Computed values

According to r2SCAN, Ti2IrGa3 (P6_3/mmc, no. 194) has a shear modulus of 64.5 GPa, a Young's modulus of 168 GPa, a Poisson ratio of 0.30, a density of 8.91 g/cm³, a hydrostatic bulk modulus of 139 GPa and a universal anisotropy index of 0.50.
According to r2SCAN, Ca4PdIn3 (P4/mmm, no. 123) has a nearest neighbours (Ca–Pd) of 3.09 Å and a nearest neighbours (Ca–In) of 3.30 Å.
At the r2SCAN level, SrAg4As2 (P42/mnm) (remark: metallic, and in good metals electrons carry most of the heat) shows a bulk over shear modulus of 2.46, a longitudinal sound speed of 3.86 km/s, a transverse sound speed of 1.98 km/s, a mean sound speed of 2.22 km/s, a Debye temperature of 241 K and a minimum lattice thermal conductivity of 0.58 W/(m K).
At the r2SCAN level, Mg13Ga3 (Amm2, no. 38) shows an absorption of a small sphere in water (400 to 700 nm) of 5.9 μm²/μm³ and an absorption of a small sphere in water (700 to 1350 nm) of 1.5 μm²/μm³.
At the r2SCAN level, LaGa4Al (Cmcm, no. 63) shows a permittivity at 633 nm (ε1) of -20 and a permittivity at 633 nm (ε2) of 25.
According to r2SCAN+U, Ba3ScU2O9 (Cm, no. 8) has a nearest neighbours (Sc–O) of 2.05 Å, a nearest neighbours (U–O) of 2.14 Å and a nearest neighbours (Ba–O) of 2.84 Å.
According to r2SCAN, BaMg9Ga2 (I4_1/amd, no. 141) has an interband ε2 (3 eV) of 7.7 and an interband ε2 (5 eV) of 1.8.
At the r2SCAN level, Ca6Rh2N (P2_1/c, no. 14) shows a volume of 25.1 Å³/atom.
According to r2SCAN, VCrNiPt (Pmmm, no. 47) has an electrons per atom (filled shells, V 3d) of 3.9, a band centre from the Fermi level (filled shells, V 3d) of -1.98 eV, an electrons per atom (filled shells, Cr 3d) of 5.1, a band centre from the Fermi level (filled shells, Cr 3d) of -1.94 eV, an electrons per atom (filled shells, Ni 3d) of 8.8 and a band centre from the Fermi level (filled shells, Ni 3d) of -2.07 eV.
At the r2SCAN level, In3PuS6 (P2_1/m, no. 11) shows a nearest neighbours (In–S) of 2.54 Å and a nearest neighbours (Pu–S) of 2.79 Å.
According to r2SCAN+U, Mn3PaO8 (C2/m, no. 12) has a magnetisation of 0.82 T and a spin polarisation at Fermi level of 100 %.
At the r2SCAN level, Zr5Co2 (C2/c, no. 15) shows a states at the Fermi level per eV per atom of its element (Zr 4d) of 0.72 and a states at the Fermi level per eV per atom of its element (Co 3d) of 0.47.
According to r2SCAN, Sc2MgHf2 (P-3m1) has a wavelength (dip in reflectance) of 670 nm and a reflectance (dip in reflectance) of 53 %.
According to r2SCAN+rVV10 shifted to the HSE06 gap, Cs3TbEr2Se6 (C2/m, no. 12) has a refractive index at long wavelengths of 2.28, an electronic permittivity of 5.22, a refractive index at 589 nm of 2.42, a birefringence at long wavelengths of 0.066, a birefringence at 589 nm of 0.093 and a Abbe number of 11.
At the r2SCAN+rVV10 level, C12H10CuN2O6 (Cc, no. 9) shows a bulk over shear modulus of 2.21, a longitudinal sound speed of 4.41 km/s, a transverse sound speed of 2.34 km/s, a mean sound speed of 2.62 km/s, a Debye temperature of 372 K and a minimum lattice thermal conductivity of 1.2 W/(m K).
At the r2SCAN+U level, NiTiTeO6 (P-31c, no. 163) shows a distance to the next valence band of its spin of 0.09 eV.
According to r2SCAN+rVV10, AuSbTe (C2/c) has an electrons per atom (filled shells, Au 5d) of 9.6, a band centre from the valence band top (filled shells, Au 5d) of -4.68 eV, an electrons per atom (filled shells, Sb 5s) of 1.8, a band centre from the valence band top (filled shells, Sb 5s) of -9.01 eV, an electrons per atom (filled shells, Sb 5p) of 3.2 and a band centre from the valence band top (filled shells, Sb 5p) of -3.25 eV.
According to r2SCAN+rVV10, Rb4AuCl3 (Cmmm, no. 65) has a calculated least direct gap with spin-orbit coupling of 3.59 eV.
According to r2SCAN, HfVFe (Amm2, no. 38) has a magnetic moment of 0.27 μB/atom.
At the r2SCAN+rVV10 level, Cu2ZnSnTe3Se (Cm, no. 8) shows a mean Bader charge (Cu) of 0.26 e, a mean Bader charge (Zn) of 0.62 e, a mean Bader charge (Sn) of 0.87 e, a mean Bader charge (Te) of -0.44 e and a mean Bader charge (Se) of -0.71 e.
According to r2SCAN, SrAl3Ge (I4mm) has a bulk modulus of 57 GPa.
According to r2SCAN, Na3Ca2PaS6 (C2/m, no. 12) has an energy above hull of 0.0 meV/atom, a cohesive energy of 4.60 eV/atom, a density of 3.43 g/cm³ and a formation energy with spin-orbit coupling of -1.977 eV/atom.
According to r2SCAN+rVV10, K3InSe3 (C2/m, no. 12) has a distance to the next valence band of 0.05 eV.
At the r2SCAN level, CoRh3 (P6_3/mmc, no. 194) shows a width of hyperbolic range of 0.00 eV and a mean interband ε2 from 800 to 2500 nm of 77.
At the r2SCAN+rVV10 level, NaTl2AlBr6 (P-3m1, no. 164) shows an energy above hull of 54 meV/atom, a cohesive energy of 3.07 eV/atom, a density of 4.97 g/cm³ and a formation energy with spin-orbit coupling of -1.182 eV/atom.
At the r2SCAN level, CsKTcF6 (P-31c, no. 163) shows an energy above hull of 42 meV/atom, a cohesive energy of 4.28 eV/atom and a density of 3.17 g/cm³.
At the r2SCAN level, La5YMg2 (I4/mmm, no. 139) shows an electrons per atom (filled shells, La 5d) of 2.5, a band centre from the Fermi level (filled shells, La 5d) of -1.00 eV, an electrons per atom (filled shells, La 4f) of 0.1, a band centre from the Fermi level (filled shells, La 4f) of -0.60 eV, an electrons per atom (filled shells, Y 4d) of 1.9 and a band centre from the Fermi level (filled shells, Y 4d) of -0.91 eV.
At the r2SCAN level, ScTi5Sn3 (P6_3/mcm, no. 193) shows a formation energy of -0.38 eV/atom.
According to HSE06, KYP2S6 (P-1, no. 2) has a calculated band gap of 3.54 eV.
According to r2SCAN, CuZrSnS4 (Imma, no. 74) has an electrons per atom (filled shells, Cu 3d) of 9.7, a band centre from the Fermi level (filled shells, Cu 3d) of -2.18 eV, an electrons per atom (filled shells, Zr 4d) of 2.6, an electrons per atom (filled shells, Sn 5s) of 1.5, a band centre from the Fermi level (filled shells, Sn 5s) of -6.89 eV and an electrons per atom (filled shells, Sn 5p) of 1.8.
According to r2SCAN+rVV10, Hg2AuAlSe4 (I-42m, no. 121) has a volume of 26.4 Å³/atom.
At the r2SCAN level, Rh2ZrSn (I4/mmm, no. 139) (remark: metallic, and in good metals electrons carry most of the heat) shows a bulk over shear modulus of 2.79, a longitudinal sound speed of 5.22 km/s, a transverse sound speed of 2.57 km/s, a mean sound speed of 2.89 km/s, a Debye temperature of 335 K and a minimum lattice thermal conductivity of 0.88 W/(m K).